DFT results

[transition-state theory on RPBE//r2SCAN+rVV10] unpassivated Si(100) surface, p(2×2) reconstruction with buckled dimers, etch step CCl4(g) → CCl (on 3 Si) + 3 Cl (each on 1 Si), with the surface's Si-Si parted (CCl4 breaking its C-Cl bond), 1.18 nm² surface cell (remark: not checked against measurements): common logarithm of the reaction frequency per free site in s⁻¹ at 600 °C, gas supplied at 1 Torr = 0.8
[transition-state theory on rev-vdW-DF2//r2SCAN+rVV10] amorphous SiO₂ with a surface OH density of 4.1 nm⁻², etch step (*O)2SiF2 + FNO(g) → (*O)SiF3 + *ONO (FNO breaking the Si-O back bond; once the site has reacted with 1 HF), central Si with r(Si–F) = 1.57, 1.58 Å and r(Si–O) = 1.60, 1.61 Å before reaction, scissile bond 1.61 Å, A_cell = 1.45 nm² (remark: r2SCAN+rVV10 missed its lab check on barriers; a lower path may exist; one patch of a glass that a learned potential made; one site of one small amorphous model; the surface is metastable, as it has a lower form): decadic logarithm of the barrier-crossing frequency per vacant site in s⁻¹ from the gas at 1 Torr and 25 °C = 0.0, decadic logarithm of the barrier-crossing frequency per vacant site in s⁻¹ from the gas at 1 Torr and 250 °C = 0.6, decadic logarithm of the barrier-crossing frequency per vacant site in s⁻¹ from the gas at 1 Torr and 600 °C = 1.1, log10 of the rate constant in s⁻¹ for reaction from the adsorbed state at 25 °C = 3.1, log10 of the rate constant in s⁻¹ for reaction from the adsorbed state at 250 °C = 6.6, log10 of the rate constant in s⁻¹ for reaction from the adsorbed state at 600 °C = 8.5
[transition-state theory on rev-vdW-DF2//r2SCAN+rVV10] OH/H-terminated Si₀.₅Ge₀.₅(100) (OH on Si and H on Ge in each dimer, alternating sides of the row), etch step (*Ge)(*GeH)(*Si)Si(OH) + HCl(g) → (*Ge)(*GeH)(*Si)SiCl + H2O(g) (HCl replacing OH), initial d(Si–O) = 1.66 Å, d(Si–Si) = 2.36 Å, d(Si–Ge) = 2.40 and 2.47 Å at the reacting Si, 1.66 Å bond cleaved, 1.22 nm² supercell (remark: r2SCAN+rVV10 missed its lab check on barriers; one random arrangement of the alloy): decadic logarithm of the barrier-crossing frequency per vacant site in s⁻¹ from the gas at 1 Torr and 25 °C = -4.2, decadic logarithm of the barrier-crossing frequency per vacant site in s⁻¹ from the gas at 1 Torr and 250 °C = -1.5, decadic logarithm of the barrier-crossing frequency per vacant site in s⁻¹ from the gas at 1 Torr and 600 °C = 0.0, log10 of the rate constant in s⁻¹ for reaction from the adsorbed state at 25 °C = -1.4, log10 of the rate constant in s⁻¹ for reaction from the adsorbed state at 250 °C = 4.4, log10 of the rate constant in s⁻¹ for reaction from the adsorbed state at 600 °C = 7.4
[transition-state theory on r2SCAN+rVV10] β-phase Si₃N₄(0001) with surface group densities of 6.0 nm⁻² (NH₂) and 6.0 nm⁻² (NH), reaction N-MoCl4* + NH3 → N-MoCl3(NH2)* + HCl (co-reactant's ligand exchange; following N-H* + MoCl5 → N-MoCl4* + HCl; the grafted Mo is bonded to one N of the surface; one surface proton has also moved), 1.50 nm² surface cell (remark: this method missed its lab check on barriers; the products lie above the transition state): log10 of the number of barrier crossings per second per free site from the gas at 1 Torr, 200 °C = -1.4, log10 of the number of barrier crossings per second per free site from the gas at 1 Torr, 300 °C = -0.5, log10 of the number of barrier crossings per second per free site from the gas at 1 Torr, 400 °C = 0.1, log10 of the rate constant in s⁻¹ from the adsorbed state at 100 °C = -3.2, log10 of the rate constant in s⁻¹ from the adsorbed state at 200 °C = 0.3, log10 of the rate constant in s⁻¹ from the adsorbed state at 300 °C = 2.6